r2SCAN gives Nb2VC2 (01-15) (R3m, No. 160) a surface formation energy of 2.03 J/m^2. r2SCAN+rVV10 gives Na3Cd5 (001) (I-4m2, No. 119) a surface formation energy of 0.55 J/m^2. r2SCAN+rVV10 gives AgIn2AsTe2 (001) (I-4m2, No. 119) a surface formation energy of 0.32 J/m^2. r2SCAN predicts that Nb3Se4 (12-30) (P63/m, No. 176) has a surface formation energy of 0.75 J/m^2.